DFT results

| crystal | symmetry | method | remark | maximum zone-center phonon frequency (no LO-TO splitting) [cm^-1] |
|---|---|---|---|---|
| BaSbBr | Fdd2, no. 43 | PW91 | without LO-TO splitting | 106 |
| PdNi | C2/m | MACE-MPA-0 (machine-learned potential) | without LO-TO splitting | 241 |
| TiNbGe4 | F222, no. 22 | SevenNet-0 (machine-learned potential) | without LO-TO splitting | 220 |
| TiZrNTe2 | R3m, no. 160 | PBE+D3(BJ) | without LO-TO splitting | 490 |
| ZrTiN | Cmmm, no. 65 | PET-MAD-S 1.6 (machine-learned potential) | without LO-TO splitting | 574 |
| MgSn3O4 | Pmm2, no. 25 | LDA | without LO-TO splitting | 616 |
| RuCoZnGe | F-43m, no. 216 | MACE-MPA-0 (machine-learned potential) | without LO-TO splitting | 205 |
| CoPtSi2 | Pmc21 | PET-OMat-S (machine-learned potential) | without LO-TO splitting | 408 |
| Sn3V2O8 | C2, no. 5 | rev-vdW-DF2 | without LO-TO splitting | 811 |
| NiAgCu2 | I-4m2, no. 119 | PBEsol | without LO-TO splitting | 263 |
| SnBiSbTe4 | R3m, no. 160 | LDA | without LO-TO splitting | 160 |
| Co4Pd | Immm, no. 71 | MACE-MPA-0 (machine-learned potential) | without LO-TO splitting | 229 |
| FeCoPt2 | Pmmm, no. 47 | EAM (force field) | without LO-TO splitting | 240 |
| Al5P3As2 | R3m, no. 160 | PBEsol | without LO-TO splitting | 459 |
| MgAg2 | Immm, no. 71 | EAM (force field) | doubtful: it relaxed to a cell whose proportions differ from the given one's by over 8%; without LO-TO splitting | 264 |
| PtCuAl3 | P3m1 | PBE | without LO-TO splitting | 360 |
| ZrSnSe4 | Imma | PET-MAD-S 1.6 (machine-learned potential) | without LO-TO splitting | 252 |
| CoCu | Pmmn, no. 59 | PET-OMat-S (machine-learned potential) | without LO-TO splitting | 266 |
| LiSc2Ga2 | P4/mbm, no. 127 | PBE | without LO-TO splitting | 392 |
| HfWO4 | Cmmm, no. 65 | CHGNet 0.3.0 (machine-learned potential) | without LO-TO splitting | 632 |
| Pt2Pd3 | Immm | EAM (force field) | without LO-TO splitting | 196 |
| BiSbSTe2 | R3m | MACE-MPA-0+D3(BJ) (machine-learned potential) | without LO-TO splitting | 214 |
| Hf4PtS8Se2 | Cm | PET-MAD-S 1.6+D3(BJ) (machine-learned potential) | without LO-TO splitting | 330 |
| MgTaNbO6 | P-421m | PBEsol | without LO-TO splitting | 870 |